DFT results

Formula, System, Functional, Remark, Result
N-for-O substitution in amorphous In-Zn oxide with 1 In to every 5 Zn, "averaged across sites, E_F at the CBM, relative to half the N2 and half the O2 energies", r2SCAN, "a learned potential made the glass; not checked against measurements, and a related check on crystals missed; a single hole may be bound too weakly", defect formation energy E^f[X^q] for q = 0 4.53 eV
electron-attachment-induced fragmentation of vapor-phase GeH3(NH2) into GeH2(NH2)⁻ and neutral H, -, B2GP-PLYP-D3(BJ)//ωB97X-D3(BJ), not checked against measurements, thermochemical onset at 0 K 2.06 eV
rupture of the Zr–O linkage of Zr(OH)3-OZr(OH)3 (a molecular model of ZrO2) in water on attack by HO2⁻ (whose O–O linkage stays intact), "microsolvated by 3 extra waters, 1 mol/L etchant, metal binds the entering ligand first", PBE0-D3(BJ)/SMD//B3LYP-D4, "this method missed its lab check; includes the metal's uptake of water; the metal may hold too few waters; forms with a further bridge, which can be much lower, were left out", "Gibbs free energy of the reactant complex relative to the separated reactants at 25 °C -56.8 kJ/mol; Gibbs free energy of the first intermediate (bond intact, new non-water ligand on the metal) relative to the separated reactants at 25 °C -65.2 kJ/mol; ΔG‡(TS2, H transfer) measured from the separated reactants at 25 °C -63.3 kJ/mol; ΔG of the second intermediate vs. separated reactants (bond intact, new ligand other than H2O on the metal, 25 °C) -73.5 kJ/mol; ΔG‡ of TS3 for Zr–O formation with H transfer at 25 °C, measured from the separated reactants -56.5 kJ/mol; Gibbs free energy at 25 °C of the 3rd intermediate (bond uncleaved, newly coordinated non-aqua ligand on the metal) minus that of the isolated reactants -90.7 kJ/mol"
elementary step cyclo[C(CHCH2)CH(O)CHCHCHCH]* → cyclo[C(CHCH)CH(O)CHCHCHCH]* + H* on the Ru(10-15) surface, -, harmonic transition-state theory on RPBE//rev-vdW-DF2, -, log10 of the forward rate constant in s⁻¹ at 200 °C 2.4; log10 of the forward rate constant in s⁻¹ at 300 °C 4.2; log10 of the forward rate constant in s⁻¹ at 400 °C 5.5; log10 of the reverse reaction rate per site in s⁻¹ at unit coverages and 300 °C 5.3